ZrTaS4 (C2/m)
functional: r2SCAN+rVV10
mean Bader basin volume (Zr): 12.2 Å³
mean Bader basin volume (Ta): 12.3 Å³
mean Bader basin volume (S): 25.3 Å³

GdLu7O12 (I212121)
functional: r2SCAN
mean Bader basin volume (Gd): 14.9 Å³
mean Bader basin volume (Lu): 12.3 Å³
mean Bader basin volume (O): 15.1 Å³

Ca4MgIr (C2/c, #15)
functional: r2SCAN
mean Bader basin volume (Ca): 19.9 Å³
mean Bader basin volume (Mg): 66.2 Å³
mean Bader basin volume (Ir): 42.0 Å³

ZrTa2Co9 (R-3m, #166)
functional: r2SCAN
mean Bader basin volume (Zr): 13.4 Å³
mean Bader basin volume (Ta): 14.7 Å³
mean Bader basin volume (Co): 12.2 Å³

α-strontium uranate
functional: r2SCAN
mean Bader basin volume (Sr): 15.7 Å³
mean Bader basin volume (U): 13.8 Å³
mean Bader basin volume (O): 13.2 Å³

MgNi6Ga5 (Cmmm, #65)
functional: r2SCAN
mean Bader basin volume (Mg): 4.9 Å³
mean Bader basin volume (Ni): 13.1 Å³
mean Bader basin volume (Ga): 12.5 Å³

La4Sb2O (P21/m)
functional: r2SCAN+rVV10
mean Bader basin volume (La): 27.2 Å³
mean Bader basin volume (Sb): 44.3 Å³
mean Bader basin volume (O): 13.9 Å³

Ti2Ta2Nb5 (P-1, #2)
functional: r2SCAN
mean Bader basin volume (Ti): 12.9 Å³
mean Bader basin volume (Ta): 19.9 Å³
mean Bader basin volume (Nb): 18.9 Å³